Calculated properties

SevenNet-0 (machine-learned potential) run on trigonal magnesium antimonate (space group P-31m, no. 162) finished: elastic constant C44 = 48.49 GPa, Poisson's ratio (Hill average) = 0.264, longitudinal speed of sound in a polycrystal = 5.742 km/s, transverse speed of sound in a polycrystal = 3.251 km/s, elastic Debye temperature = 470.1 K
PET-OMAD-S (machine-learned potential) run on tetragonal CaRuIrAs2 (space group I-4m2, no. 119) finished: elastic constant C44 = 28.15 GPa, Poisson's ratio (Hill average) = 0.292, longitudinal speed of sound in a polycrystal = 4.081 km/s, transverse speed of sound in a polycrystal = 2.211 km/s, elastic Debye temperature = 280.6 K
PET-OMAD-S (machine-learned potential) run on rhombohedral Al7P3As4 (space group R3m, no. 160) finished: elastic constant C44 = 33.91 GPa, Poisson's ratio (Hill average) = 0.277, Vickers hardness (empirical estimate) = 5.861 GPa, longitudinal speed of sound in a polycrystal = 6.304 km/s, transverse speed of sound in a polycrystal = 3.503 km/s, elastic Debye temperature = 415.8 K
PET-MAD-S 1.6 (machine-learned potential) run on tetragonal Mg6GaAl (space group P4/mmm, no. 123) finished: elastic constant C44 = 32.65 GPa, Poisson's ratio (Hill average) = 0.242, longitudinal speed of sound in a polycrystal = 5.689 km/s, transverse speed of sound in a polycrystal = 3.318 km/s, elastic Debye temperature = 401.5 K
PET-OMAD-S (machine-learned potential) run on tetragonal SrYAg2 (space group P4/mmm, no. 123) finished: elastic constant C44 = 20.42 GPa, Poisson's ratio (Hill average) = 0.293, longitudinal speed of sound in a polycrystal = 3.393 km/s, transverse speed of sound in a polycrystal = 1.836 km/s, elastic Debye temperature = 207.1 K
PET-OMAD-S (machine-learned potential) run on tetragonal RbK3Se2 (space group P-4m2, no. 115) finished: elastic constant C44 = 5.88 GPa, Poisson's ratio (Hill average) = 0.327, longitudinal speed of sound in a polycrystal = 3.130 km/s, transverse speed of sound in a polycrystal = 1.588 km/s, elastic Debye temperature = 157.6 K
SevenNet-l3i5 (machine-learned potential) run on tetragonal ZrGa2Al (space group I-4m2, no. 119) finished: elastic constant C44 = 33.99 GPa, Poisson's ratio (Hill average) = 0.353, longitudinal speed of sound in a polycrystal = 5.081 km/s, transverse speed of sound in a polycrystal = 2.420 km/s, elastic Debye temperature = 311.8 K
PET-MAD-S 1.6+D3(BJ) (machine-learned potential) run on tetragonal yttrium orthotantalate (space group I4_1/amd, no. 141) finished: elastic constant C44 = 37.57 GPa, Poisson's ratio (Hill average) = 0.344, longitudinal speed of sound in a polycrystal = 5.627 km/s, transverse speed of sound in a polycrystal = 2.747 km/s, elastic Debye temperature = 376.8 K